| Crystal | Space group | Theory | Formation energy [eV atom⁻¹] |
|---|---|---|---|
| CLi2S3 | P63/mcm | DFT (PBE) | -0.52 |